Task: estimate the HSE06 result for the neutral Mo vacancy (V_Mo) in monoclinic Mo3N2 in #15 (30-atom cell, Mo-rich) (remark: doubtful: it includes the strain energy of another functional's geometry).
Answer: formation energy E_f 0.4 eV

Q: What does SevenNet-l3i5 (machine-learned potential) give for an Ir substitutional on Ta (Ir_Ta) (next to 3 N and 3 O) in γ-TaNO (1 in 12)?
A: The energy of substitution is 6.8 eV.

Q: What does r²SCAN give for the neutral As vacancy (V_As) (site 1 of 5) in monoclinic InAl7PAs7 in #8 (32-atom cell, from the pure elements)?
A: The formation energy E_f is 4.5 eV.

Q: What does LDA give for a cubic HfFeRhAl(110) slab in #216 (10.8 Å film)?
A: The total magnetic moment per atom is 0.1 μ_B/atom.

Task: estimate the LDA result for an orthorhombic HfNiGe2(100) slab in #31 (5.8 Å film).
Answer: DOS within ~0.2 eV of E_F 0.491 states/eV per atom

Task: estimate the r²SCAN result for the (100) surface of Ti5Te in Cmmm (4.0 Å film).
Answer: DOS within ~0.2 eV of E_F 1.322 states/eV per atom

Q: What does r²SCAN+SOC give for Sn substituting for In in Hf3Rh2In3 in P31m (1 in 18)?
A: The DOS within ~0.4 eV of E_F is 0.407 states/eV per atom.

Task: estimate the r²SCAN result for an ε1-Cu3Ge(100) slab (10.4 Å film).
Answer: DOS within ~0.2 eV of E_F 0.336 states/eV per atom

Task: estimate the PBEsol result for monoclinic SrMg3SnN4 in #8.
Answer: V/N 14 A^3/atom

Task: estimate the HISS result for the (010) surface of NbVC in C2/m (4.5 Å film).
Answer: DOS within ~0.2 eV of E_F 0.388 states/eV per atom

Task: estimate the r²SCAN result for tetragonal TiNi2Si2 in #139.
Answer: unit-cell parameter a 3.590 Å and lattice parameter c 9.879 Å

Task: estimate the WC result for orthorhombic LaZnGe2 in #63 (remark: doubtful: it includes the strain energy of another functional's geometry).
Answer: ΔE_f -0.6 eV/atom

Q: What does PBEsol give for Ir substituting for Ru in MoRu4Al3 in I4/mmm (1 in 16) (remark: doubtful)?
A: The DOS within ~0.4 eV of E_F is 0.417 states/eV per atom.

Q: What does r²SCAN+D3(BJ) give for Cl substituting for Se (site 3 of 3) in Sb4Se3 in C2/m (1 in 18)?
A: The unit-cell parameter a is 7.163 Å, the length of lattice vector b is 4.154 Å, the lattice parameter c is 26.85 Å, the mean dopant–neighbour distance over the 3 closest atoms is 2.974 Å and the ΔV_atom/V_atom is 0.553 %.

Q: What does r²SCAN give for an orthorhombic BaSrAl2(110) slab in #63 (4.4 Å film)?
A: The surface energy per unit area is 0.6 J m⁻².

Q: What does MACE-MPA-0 (machine-learned potential) give for monoclinic Mg2PtAg2Pd in #6?
A: The energy of mixing ΔE_mix (reference states: Mg2PtPd3 and Mg2PtAg3, both in space group Cmmm) is -9.319 meV per atom.

Q: What does PBEsol give for HoPdBi in F-43m?
A: The ΔE_f is -0.9 eV/atom.

Q: What does PBEsol give for the (001) surface of FeGeO3 clinopyroxene in C2/c (5.0 Å film)?
A: The surface energy per unit area is 0.9 J m⁻².

Task: estimate the PET-MAD-S 1.6 (machine-learned potential) result for cubic Ta12SnAu3 in #202.
Answer: Hill shear modulus 59.71 GPa, VRH-averaged elastic modulus E 160.3 GPa, ω_max(Γ) of the simulation cell 230.7 cm-1, energy of mixing ΔE_mix (reference states: Ta3Sn and Ta3Au, both in space group Pm-3n) 12.06 meV per atom, Hill-averaged Poisson ratio 0.343 and longitudinal wave speed c_L in a polycrystal 3.853 km s⁻¹

Q: What does r²SCAN give for orthorhombic Mg5Y3 in #65?
A: The unit-cell parameter a is 7.706 Å, the length of lattice vector b is 10.57 Å and the lattice parameter c is 5.205 Å.

Task: estimate the HISS result for the (10-11) surface of ScCr6Ge6 in P6/mmm (11.5 Å film) (remark: doubtful: the cells may be in different spin or electronic states, so their differences needn't come from the stated change).
Answer: DOS within ~0.2 eV of E_F 0.355 states/eV per atom

Task: estimate the HSE06 result for a rhombohedral MnPdS2(10-10) slab in #166 (4.5 Å film).
Answer: calculated band-gap energy 0.0 eV

Q: What does SevenNet-0 (machine-learned potential) give for a monoclinic LaAu6(100) slab in #15 (7.7 Å film)?
A: The surface energy per unit area is 0.8 J m⁻².

Task: estimate the rMS-RPBEl result for the (101) surface of CaV2Ga4 in I4/mmm (12.1 Å film) (remark: doubtful: it includes the strain energy of another functional's geometry).
Answer: surface energy per unit area 1.5 J m⁻²